WC predicts that YCu3Ge in No. 99 has a density of states within about 0.2 eV of the Fermi level of 0.490 states/eV per atom.

HISS predicts that ordered LiIn0.5Al0.5SSe in No. 1 has a calculated band gap of 4.08 eV.

DFT-r2SCAN gives Cs2PbZn2O4 in C2/m a hole mass (harmonic mean over directions) of 2.311 m_e.

DFT-PBEsol gives TiIrPtNi in No. 47 a lowest optical phonon at the zone centre (negative if imaginary) of 116.3 cm⁻¹.

DFT-r2SCAN predicts that GaAlNP in No. 156 (at a pressure of 4.5 GPa) (remark: without LO-TO splitting) has a highest zone-center phonon of 702 cm⁻¹.

DFT-HSE06 predicts that ordered V2Ga0.5Al0.5N in No. 187 has a volume of 11.4 Å³ per atom.

LDA+U predicts that Ba2VSbO6 in No. 225 has a largest spin moment on one atom of 1.938 μB.

DFT-HSE06 gives Na2ScAsS4 in No. 10 a bulk modulus of 55 GPa.

PET-OMat-S (machine-learned potential) predicts that NaCaP in No. 216 has a shear modulus (Hill average) of 23.88 GPa, a Young's modulus (Hill average) of 58.97 GPa, an elastic constant C11 of 75.79 GPa, an elastic constant C12 of 17.64 GPa, an elastic constant C44 of 20.94 GPa and a Poisson's ratio (Hill average) of 0.234.

DFT-r2SCAN predicts that CaBi2SnO6 in R3 (-0.5% uniaxial strain along [11-20]) has an energy relative to the unstrained cell of 0.041 meV/atom and a uniaxial stress, positive in tension of -0.176 GPa.

rVV10 predicts that TaReS3Te in P3m1 has an elastic constant C33 of 59.06 GPa, an elastic constant C44 of 8.90 GPa, a largest spin moment on one atom of 0.168 μB and a Poisson's ratio (Hill average) of 0.334.

LDA+SOC predicts that BaSc2Mg in No. 225 has a volume of 26.5 Å³ per atom.

DFT-PBEsol predicts that Hf2ZrPbO8 in No. 82 has a formation energy of -2.83 eV per atom.

PET-MAD-S 1.6 (machine-learned potential) gives GaAlBAs3 in No. 44 a shear modulus (Hill average) of 56.26 GPa, a Young's modulus (Hill average) of 137.2 GPa, a Poisson's ratio (Hill average) of 0.220, a Vickers hardness (empirical estimate) of 8.496 GPa, a longitudinal speed of sound in a polycrystal of 5.776 km/s and a transverse speed of sound in a polycrystal of 3.463 km/s.

DFT-PBEsol gives Zn5Cu4 in I4/mmm a bulk modulus of 132 GPa.

SevenNet-l3i5 (machine-learned potential) gives HfPd3Au2 in No. 65 a bulk modulus of 147 GPa.

DFT-HSE06 gives YLiSTe in No. 166 a volume of 24.9 Å³ per atom.

DFT-HSE06 gives Ag (+0.8% uniaxial deformation along [111]) a density of states within about 0.2 eV of the Fermi level of 0.234 states/eV per atom and a mean Fermi velocity of 16.20 10⁵ m/s.

DFT-HSE06 gives SrMgIn2 in No. 225 a formation energy of -0.32 eV per atom.

r2SCAN+D3(BJ)-ATM gives AgZnInSe3 in P1 a volume of 25.8 Å³ per atom.

SCAN0 predicts that Sn2Pb3Se2Te3 in R3m has a calculated smallest direct gap of 1.228 eV.

DFT-r2SCAN predicts that W2Au3Zn in No. 123 has a formation energy of 0.29 eV per atom.

DFT-PBEsol gives CaRuSn in P4/nmm a volume of 23.1 Å³ per atom.

DFT-PBEsol predicts that ordered Mg0.25Cd0.75S0.25Te0.75 in No. 6 has an electron effective mass of 0.09 electron masses.

DFT-PBEsol gives Mg2Cd4ZnS7 in No. 160 a calculated smallest direct gap of 1.434 eV.

DFT (LDA) predicts that ZrHfNbN3 in No. 156 (-2.25% (0001) biaxial strain) (remark: doubtful) has an energy relative to the unstrained cell of 18.19 meV/atom.

DFT (LDA) predicts that CGe2Si5 in P3m1 (+2.25% shear strain between [11-20] and [1-100]) has a density of states within about 0.2 eV of the Fermi level of 0.073 states/eV per atom, an energy relative to the unstrained cell of 1.758 meV/atom and a shear stress of 1.399 GPa.

DFT-r2SCAN gives Li2Ga in No. 63 (+2% uniaxial deformation along [010]) a lowest optical phonon at the zone centre (negative if imaginary) of 77.67 cm⁻¹.

DFT-r2SCAN gives TlScF6 in No. 148 (at a pressure of 5 GPa) a volume of 13.1 Å³ per atom.

MACE-MPA-0 (machine-learned potential) gives Hf3TiIn in No. 44 (+2% uniaxial deformation along [100]) a lowest optical phonon at the zone centre (negative if imaginary) of 53.98 cm⁻¹.

r2SCAN+SOC predicts that V5Ir in Cmmm has a density of states within about 0.2 eV of the Fermi level of 0.728 states/eV per atom.

DFT-r2SCAN gives Ba2ScTaO6 in No. 87 (at the lattice parameters of Sr2ScTaO6) (remark: without LO-TO splitting) a highest zone-center phonon of 889 cm⁻¹.